Simulation summary

According to r²SCAN, a-In-La-O with an In:La atomic ratio of 5:1 (remark: a learned potential made the glass; not checked against measurements) has a mean In–O bond length, d(In–O) of 2.185 Å, a mean La–O bond length, d(La–O) of 2.573 Å, a mean CN(In) of 5.54, a mean CN(La) of 7.52 and a mean CN(O) of 3.91.

According to rev-vdW-DF2, solid In2(C4H11OSi)2(CH2SiMe3)4 (C4H11OSi has SMILES C[Si](C)(C)C[O-], CH2SiMe3 has SMILES C[Si](C)(C)[CH2-]) (molecular crystal, SG P1̄, 2 f.u./primitive cell, hypothetical packing modeled on the Ga analog) has a d_avg(In–O) of 2.204 Å, a d_avg(In–C) of 2.179 Å, a shortest nonbonded H...H distance between molecules of 2.13 Å, a shortest intermolecular C···H distance of 2.77 Å and a shortest intermolecular Si···H distance of 3.22 Å.